Simulation summary

Calculations on tetragonal VCr5Pd2 in #115 with DFT-r2SCAN yield a shear modulus (Hill average) of 67.91 GPa, a Young's modulus (Hill average) of 185.1 GPa, a highest zone-centre vibration of the computed cell of 275.4 cm⁻¹, a Poisson's ratio (Hill average) of 0.363, a longitudinal speed of sound in a polycrystal of 6.048 km/s and a transverse speed of sound in a polycrystal of 2.808 km/s.
Calculations on tetragonal TaRuCu2 in #139 with PET-MAD-S 1.6 (machine-learned potential) yield a shear modulus (Hill average) of 51.63 GPa, a Young's modulus (Hill average) of 142.0 GPa, an elastic constant C11 of 266.2 GPa, an elastic constant C12 of 258.6 GPa, an elastic constant C13 of 117.3 GPa and an elastic constant C33 of 238.6 GPa.
Calculations on rhombohedral Ta7Mo in #166 with PET-OMat-S (machine-learned potential) yield a shear modulus (Hill average) of 37.41 GPa, a Young's modulus (Hill average) of 105.4 GPa, an elastic constant C11 of 237.9 GPa, an elastic constant C12 of 170.9 GPa, an elastic constant C13 of 164.7 GPa and an elastic constant C33 of 246.1 GPa.
With DFT-PBEsol, we obtain for monoclinic Sc4CoSb in #15 a shear modulus (Hill average) of 24.09 GPa, a Young's modulus (Hill average) of 64.39 GPa, a Poisson's ratio (Hill average) of 0.336, a longitudinal speed of sound in a polycrystal of 4.530 km/s, a transverse speed of sound in a polycrystal of 2.249 km/s and an elastic Debye temperature of 272.6 K.
With DFT-r2SCAN, we obtain for rhombohedral La2CSe in #166 a shear modulus (Hill average) of 46.09 GPa, a Young's modulus (Hill average) of 116.6 GPa, an elastic constant C11 of 137.2 GPa, an elastic constant C12 of 55.44 GPa, an elastic constant C13 of 52.99 GPa and an elastic constant C33 of 147.1 GPa.
Calculations on orthorhombic K2PtSb2 in #63 with PET-MAD-S 1.6 (machine-learned potential) yield a shear modulus (Hill average) of 8.96 GPa, a Young's modulus (Hill average) of 23.13 GPa, a Poisson's ratio (Hill average) of 0.291, a longitudinal speed of sound in a polycrystal of 2.408 km/s, a transverse speed of sound in a polycrystal of 1.308 km/s and an elastic Debye temperature of 135.8 K.
Calculations on tetragonal ZnGa2Se2S2 in #111 with SevenNet-l3i5 (machine-learned potential) yield a shear modulus (Hill average) of 24.04 GPa, a Young's modulus (Hill average) of 61.20 GPa, an elastic constant C11 of 66.10 GPa, an elastic constant C12 of 39.78 GPa, an elastic constant C13 of 33.08 GPa and an elastic constant C33 of 61.30 GPa.
With DFT-r2SCAN, we obtain for tetragonal AgIn2PTe2 in #119 a shear modulus (Hill average) of 18.12 GPa, a Young's modulus (Hill average) of 48.47 GPa, an elastic constant C11 of 80.79 GPa, an elastic constant C12 of 26.73 GPa, an elastic constant C13 of 41.26 GPa and an elastic constant C33 of 67.18 GPa.
With PET-OMAD-S (machine-learned potential), we obtain for K2NaH3Cl6 in C2/m a shear modulus (Hill average) of 3.11 GPa, a Young's modulus (Hill average) of 8.65 GPa, a highest zone-centre vibration of the computed cell of 1137 cm⁻¹, an energy of mixing from KHCl2 and NaHCl2 in the R-3m structure of 1.589 meV/atom, a Poisson's ratio (Hill average) of 0.392 and a longitudinal speed of sound in a polycrystal of 3.319 km/s.
With MACE-MPA-0 (machine-learned potential), we obtain for tetragonal NbV4Pt5 in #123 a shear modulus (Hill average) of 122.0 GPa, a Young's modulus (Hill average) of 313.9 GPa, an elastic constant C11 of 457.1 GPa, an elastic constant C12 of 135.1 GPa, an elastic constant C13 of 156.5 GPa and an elastic constant C33 of 393.6 GPa.
Calculations on Ta5Co in C2/m with MACE-MPA-0 (machine-learned potential) yield a shear modulus (Hill average) of 51.91 GPa, a Young's modulus (Hill average) of 143.4 GPa, a Poisson's ratio (Hill average) of 0.382, a longitudinal speed of sound in a polycrystal of 4.147 km/s, a transverse speed of sound in a polycrystal of 1.814 km/s and an elastic Debye temperature of 237.6 K.
With PET-OMat-S (machine-learned potential), we obtain for cubic Ca6AlFeO2 in #225 a shear modulus (Hill average) of 33.83 GPa, a Young's modulus (Hill average) of 81.46 GPa, a highest zone-centre vibration of the computed cell of 330.3 cm⁻¹, an energy of mixing from Ca3AlO and Ca3FeO in the Pm-3m structure of 5.746 meV/atom, a Poisson's ratio (Hill average) of 0.204 and a longitudinal speed of sound in a polycrystal of 5.945 km/s.